Computed values

Task: estimate the r2SCAN meta-GGA result for a neutral Sn-on-S antisite in CuSn2SeS3 (space group R-3m) (28-atom cell, from the pure elements).
Answer: defect formation enthalpy ΔHf 1.47 eV

Task: estimate the MACE-MPA-0+D3(BJ) (machine-learned potential) result for a neutral O interstitial in MgCdSTe (space group P3m1) (36-atom cell, from the pure elements).
Answer: defect formation enthalpy ΔHf -1.19 eV

Task: estimate the DFT (PBEsol) result for neutral v_Al (next to 4 Al, 4 Ir and 4 Pt) in tetragonal Al3Pt2Ir (space group I4/mmm, #139) (24-atom cell, from the pure elements).
Answer: defect formation enthalpy ΔHf 2.00 eV

Task: estimate the PET-OMAD-S (machine-learned potential) result for neutral As_Sb in trigonal ordered KHgAs0.5Sb0.5 (space group P3m1, #156) (24-atom cell, from the pure elements).
Answer: defect formation enthalpy ΔHf -0.03 eV

Task: estimate the DFT (PBEsol) result for neutral Al_Ti in tetragonal Al2Pt2FeMnTi2 (space group P-4m2, #115) (32-atom cell, from the pure elements).
Answer: defect formation enthalpy ΔHf 0.17 eV

Q: What does DFT (PBEsol) give for neutral v_As in triclinic HgBa2AsSb (space group P-1, #2) (30-atom cell, from the pure elements)?
A: The defect formation enthalpy ΔHf is 1.41 eV.

Q: What does r2SCAN meta-GGA give for neutral v_Ni in tetragonal GaNiSc2 (space group P4/mmm, #123) (32-atom cell, from the pure elements)?
A: The defect formation enthalpy ΔHf is 1.28 eV.

Q: What does r²SCAN+SOC give for a neutral In-on-Pd antisite (site 1 of 2) in Pd3Au12In (space group P4/mmm) (32-atom cell, from the pure elements) (remark: doubtful: it includes the strain energy of another functional's geometry)?
A: The defect formation enthalpy ΔHf is -0.11 eV.

Q: What does HSE06 hybrid DFT give for a neutral Mo-on-Al antisite (site 2 of 4) in WMoCuAl9 (space group P312) (36-atom cell, from the pure elements) (remark: doubtful: it includes the strain energy of another functional's geometry)?
A: The defect formation enthalpy ΔHf is -0.33 eV.

Task: estimate the r2SCAN meta-GGA result for neutral Ca_Pt (next to 2 Ca and 5 La) in orthorhombic Pt2La3Ca (space group Pmc21, #26) (24-atom cell, from the pure elements).
Answer: defect formation enthalpy ΔHf 4.56 eV

Q: What does HSE06 hybrid DFT give for neutral v_Al (site 1 of 3) in tetragonal Al4NiPt3Sr2 (space group P-4m2, #115) (30-atom cell, from the pure elements) (remark: doubtful: it includes the strain energy of another functional's geometry)?
A: The defect formation enthalpy ΔHf is 2.10 eV.

Q: What does mBEEF give for neutral Li_i in triclinic AlBr4 (space group P-1, #2) (30-atom cell, from the pure elements) (remark: doubtful: it includes the strain energy of another functional's geometry)?
A: The defect formation enthalpy ΔHf is -1.97 eV.